Computed values

r2SCAN+SOC run on AlCuLaSi2 in I-4m2, La_Al[0], 25-atom cell finished: density of states within about 0.4 eV of the Fermi energy = 0.369 states/eV per atom
r2SCAN run on LaIr3Zn2 in P6/mmm, neutral B interstitial, 36-atom cell finished: density of states within about 0.4 eV of the Fermi energy = 0.647 states/eV per atom
PBEsol run on Ti3S5Te in P3m1, neutral O interstitial, 36-atom cell finished: density of states within about 0.4 eV of the Fermi energy = 0.347 states/eV per atom
HSE06 run on MoO3W in R3c finished: density of states within about 0.4 eV of the Fermi energy = 0.090 states/eV per atom
HSE06 run on Cu2GaAl3 in P-4m2 finished: density of states within about 0.4 eV of the Fermi energy = 0.245 states/eV per atom
rVV10 run on Mo3NbS7Se in Cm, V_S[0] (site 2 of 7), 24-atom cell finished: density of states within about 0.4 eV of the Fermi energy = 0.394 states/eV per atom
optPBE-vdW run on In4La3Mg2 in C2/m, Mg_In[0] (3-fold site), 36-atom cell finished: density of states within about 0.4 eV of the Fermi energy = 0.704 states/eV per atom
WC run on PtIn2 in Fm-3m, Au substituting for In, 1 in 16 finished: density of states within about 0.4 eV of the Fermi energy = 0.394 states/eV per atom
LDA run on Ir2TaTi in P4/mmm, Nb_Ta, 1 in 8 finished: density of states within about 0.4 eV of the Fermi energy = 0.618 states/eV per atom
PBEsol run on MgNiY2 in P4/mmm finished: density of states within about 0.4 eV of the Fermi energy = 0.781 states/eV per atom
r2SCAN run on Mo4Co3 in P6/mmm, V substituting for Mo (14-fold site), 25% V (remark: doubtful) finished: density of states within about 0.4 eV of the Fermi energy = 0.930 states/eV per atom
r2SCAN run on Fe2Ni9As in P4/mmm finished: density of states within about 0.4 eV of the Fermi energy = 0.654 states/eV per atom, spin polarization around the Fermi energy = -49.36 %, maximum spin magnetic moment on a single atom = 3.245 μ_B
PBEsol run on IrRh4Sb3Sr2 in P-4m2, Ir_Sb[0] (4-fold site), 30-atom cell finished: density of states within about 0.4 eV of the Fermi energy = 0.773 states/eV per atom
r2SCAN run on Ca2Cu2Sr in P4/mbm, Y_Sr, 1 in 6 finished: density of states within about 0.4 eV of the Fermi energy = 0.675 states/eV per atom
r2SCAN run on Al3GeIrSnY3 in P3, C_i[0], 27-atom cell finished: density of states within about 0.4 eV of the Fermi energy = 0.317 states/eV per atom
PBEsol run on Ni6ScSi6 in P-31m finished: density of states within about 0.4 eV of the Fermi energy = 0.528 states/eV per atom
r2SCAN+SOC run on Mo3TaW5 in P-1, Hf_Ta, 1 in 4 finished: density of states within about 0.4 eV of the Fermi energy = 0.400 states/eV per atom
LDA run on D022 Al3V, Cr_V, 20% Cr finished: density of states within about 0.4 eV of the Fermi energy = 0.379 states/eV per atom, spin polarization around the Fermi energy = 13.99 %, M_tot per cell = 0.554 μ_B, maximum spin magnetic moment on a single atom = 0.628 μ_B
optB88-vdW run on AuNi4Sc in F-43m finished: density of states within about 0.4 eV of the Fermi energy = 1.075 states/eV per atom
PBEsol run on GeRh2SiSr in Cmme, As_Si, 1 in 6 finished: density of states within about 0.4 eV of the Fermi energy = 0.539 states/eV per atom
mBEEF run on Mg6ZnGa in C2/m finished: density of states within about 0.4 eV of the Fermi energy = 0.375 states/eV per atom
r2SCAN run on CoMn2Ni8Pt in P2/m finished: density of states within about 0.4 eV of the Fermi energy = 0.804 states/eV per atom, spin polarization around the Fermi energy = -54.08 %, maximum spin magnetic moment on a single atom = 3.645 μ_B
optB86b-vdW run on ZrPd6Zn in P4/mmm finished: density of states within about 0.4 eV of the Fermi energy = 0.641 states/eV per atom
optB88-vdW run on CaPtRuSi2 in I-4m2, Ru_Pt[0], 25-atom cell finished: density of states within about 0.4 eV of the Fermi energy = 0.375 states/eV per atom